With PBEsol on HSE06 geometries, we obtain for Al on Hf's site in monoclinic HfO2 (P21/c) (charge 0, spin 1/2, about C1 symmetry, nucleus: O with 1 Al at 1.85 Å and 2 Hf at 2.03 to 2.13 Å, 2.65 Å from the atom with the most spin) (remark: a lower, rearranged state exists) an isotropic ¹⁷O hyperfine coupling a of -6.58 MHz, an axial ¹⁷O hyperfine coupling b (A∥ = a + 2b) of -12.5 MHz, a quadrupole coupling eQVzz/h of ¹⁷O of -0.86 MHz and a net spin on the atom (in its Voronoi cell) of 0.080 electrons. With RPBE//r²SCAN+rVV10, we obtain for the reaction O-H* + SiCl4 → O-SiCl3* + HCl (first ligand exchange) on hydroxylated monoclinic ZrO2(-111), with 4.5 bridging OH per nm² (1.33 nm² cell) (remark: not checked against measurements) an adsorption energy before reaction (negative if bound) of 0.02 eV, a reaction energy (from the separated reactants to the separated products) of -0.25 eV and a reaction energy (from the separated reactants to the separated products, at the best site found) of -0.33 eV. With PBEsol, we obtain for the band of the antisymmetric C-H stretch of CH3 bonded to O (2 modes per cell) at the reacting site before the step OMe* + H* → MeOH (earlier: MeOH dissociates at a bond to H) on bare Ru(0001) surface (supercell cross-section 1.0 nm²) (remark: such values missed their lab check in r2SCAN+rVV10) a harmonic wavenumber (intensity-weighted mean) of 3030 cm-1. With B2GP-PLYP-D3(BJ)//ωB97X-D3(BJ), we obtain for the gas-phase ion-pair formation e⁻ + n-C3F7OCH3 → C2F5⁻ + CH3OCF2⁺ + e⁻ (parent molecule: heptafluoropropyl methyl ether) (remark: not checked against measurements) a thermochemical threshold energy at 0 K of 9.19 eV. Calculations on P incorporated on the Si sublattice neighboring the F interstitial in α-quartz silica (P3₂21, #154) (charge +1, spin 1/2, about C1 symmetry, nucleus: P with 4 O at 1.51 to 1.53 Å, part of the defect, 6.15 Å from the atom with the most spin) with HSE06 (remark: HSE06, which gave the structure, may spread the hole too far) yield a net spin on the atom (in its Voronoi cell) of 0.000 electrons. With vdW-DF2, we obtain for tBuNH2 adsorbed on bare W(110) (intact molecule, surface coverage 0.88 nm^-2) a shortest bond from adsorbate N to surface W of 2.44 Å. Calculations on lone Ga atom on a substrate-free pristine 1T-PtSe₂ single layer with HSE06+rVV10 on r²SCAN+rVV10 geometries (remark: the same calculation in r2SCAN+rVV10 missed its lab check; may not be converged) yield a binding energy (at its deepest site, against the free atom, positive if bound) of 2.68 eV and an energy relative to the free atom (at the transition state for passing through) of -0.28 eV. With HSE06-D3//r²SCAN+rVV10, we obtain for C₂H₄ on a clean silicon (100) surface, p(2×2) reconstruction with asymmetric (buckled) dimers (intact molecule, surface coverage 0.85 nm^-2) (remark: the same calculation in r2SCAN+rVV10 missed its lab check) an adsorption energy (negative if bound) of -2.36 eV. With rev-vdW-DF2 on r²SCAN+rVV10 geometries, we obtain for one HF molecule in amorphous hydrogenated carbon (a-C:H) containing 36 at.% hydrogen (C₉₆H₅₄ model) (lowest-energy site in one cell, centered 2.1 Å from the nearest atom of the pristine glass, shortest contact H–C 1.95 Å) (remark: not checked against measurements; the glass is a bond-switching model) a solution energy (from the free gas, negative if bound) of -0.39 eV. With transition-state theory on r²SCAN+rVV10, we obtain for the reaction As-Se + H2O → As-OH + H-Se of one molecule with one As-Se bond in vitreous As₂Se₃ (one typical bond, r = 2.5 Å, θ(As–Se–As) = 88°, nearest neighbors of attacked As: 3 Se, of leaving Se: 2 As) (remark: not checked against measurements; a learned potential made the glass; the attacked bond doesn't fully break; no tunnelling or back reaction) a log10 of the prefactor in s⁻¹ (including the zero-point term, 25 °C) of 14.6, a log10 of the rate constant in s⁻¹ (once the molecule is beside the bond, 400 °C) of 4.4, a log10 of the rate per bond in s⁻¹ (in equilibrium with the gas at 1 bar, 400 °C) of -3.7, a log10 of the prefactor in s⁻¹ (including the zero-point term, 400 °C) of 13.3, a log10 of the rate constant in s⁻¹ (once the molecule is beside the bond, 900 °C) of 7.8 and a log10 of the rate per bond in s⁻¹ (in equilibrium with the gas at 1 bar, 900 °C) of 0.2. Calculations on CH₃C(C)OH* → CH₂C(C)OH* + H* on Cu(111) with rev-vdW-DF2 (remark: this method missed its lab check) yield an activation barrier from the adsorbed reactant of 1.69 eV. With RPBE ΔSCF on r²SCAN+rVV10 geometries, we obtain for a C atom (bonded to 3 H and C; one of 8 alike) of gaseous tetrakis(diethylamido)titanium (Ti(NEt2)4) (isolated-molecule calculation) a core-level C 1s binding energy (from the vacuum level, calibrated to one measured line) of 289.89 eV and a core-level C 1s binding-energy shift (relative to C bonded to 4 H in gaseous CH4) of -0.95 eV. Calculations on interstitial S inside the layer of free-standing Janus 2H-WSSe monolayer with r²SCAN+rVV10 (remark: the same atoms are lower as another defect; not checked against measurements) yield a formation energy when neutral (from α-S) of 5.37 eV. With harmonic transition-state theory on r²SCAN+rVV10//rev-vdW-DF2, we obtain for the reaction HCHO* → CH2* + O* on Si-terminated ZrSi2(021) (axes c < a < b) (remark: the same calculation in rev-vdW-DF2 missed its lab check on barriers) a log10 of the forward rate constant in s⁻¹ (200 °C) of 5.8, a log10 of the forward rate constant in s⁻¹ (300 °C) of 7.1, a log10 of the forward rate constant in s⁻¹ (400 °C) of 8.0, a log10 of the backward rate constant in s⁻¹ (300 °C, per site at unit coverages) of -6.9 and a log10 of the reaction probability per collision from the gas (300 °C) of 0.0. Calculations on 2H-MoSe2 (P63/mmc) with Cl on 2.08% of the Se sites (6.7×10²⁰ cm⁻³) (bulk layered crystal, periodic array of neutral dopants, at the undoped r2SCAN+rVV10 lattice) with r²SCAN+rVV10 (remark: not checked against measurements; rough, as the carriers share unlike valleys) yield a mean linear lattice strain if the cell were freed of -0.122 %, a lattice strain along c if the cell were freed of -0.181 %, a lattice strain perpendicular to c if the cell were freed of -0.093 %, a linear lattice strain per dopant density of -1.82 Å³ and a calculated change in the band gap from the dopants' lattice strain alone of -0.007 eV. With LAK on r²SCAN geometries, we obtain for an In atom (bonded to 6 O at 2.04 to 2.33 Å) in amorphous multicomponent oxide with In, Ga and Zn cations in a mole ratio of 4:1:1 (pristine, quenched model 2) (remark: such values missed their lab check, which had only other elements; a learned potential made the glass; the sign means little, as η is near 1) a quadrupole coupling C_Q of ¹¹⁵In of -143 MHz.